Calculated properties

orthorhombic K2CuAs in Cmcm
functional: B1WC
computed VBM–CBM gap: 2.03 eV

BeBr2 in Ibam
functional: HSE06+D3(BJ)
computed VBM–CBM gap: 6.60 eV

trigonal Nb2C (niobium subcarbide) in P-3m1, +0.8% biaxial strain in the (10-10) plane
functional: DFT-r2SCAN
computed VBM–CBM gap: 0.00 eV
observed: unstrained NbC0.5 (alloy, orthorhombic): band gap = 0 eV (a metal, no gap)

hexagonal CdTi in P-6m2
functional: HSE12
computed VBM–CBM gap: 0.00 eV

monoclinic Sr2MnO3 in C2/m
functional: DFT-HSE06
computed VBM–CBM gap: 0.00 eV

hexagonal Ni6InSb in P-6m2
functional: PBEsol+DMFT
computed VBM–CBM gap: 0.00 eV

trigonal V6N2O in P-31m
functional: WC
computed VBM–CBM gap: 0.00 eV

monoclinic ordered Ga0.5Al0.5BP2 in Pm
functional: DFT-HSE06
computed VBM–CBM gap: 1.15 eV

orthorhombic GaTe (gallium(II) telluride) in Fmm2
functional: HSE12
computed VBM–CBM gap: 1.15 eV
observed: GaTe (C2/m): band gap = 1.69 eV (298 K)

L11 PtCu in R-3m, at 9 GPa
functional: N12-SX
computed VBM–CBM gap: 0.00 eV

cubic RuRhAl2 in Fm-3m, on the lattice of RuNiAl2
functional: DFT-HSE06
computed VBM–CBM gap: 0.00 eV

orthorhombic WRh2 in Immm
functional: r2SCAN+SOC
computed VBM–CBM gap: 0.00 eV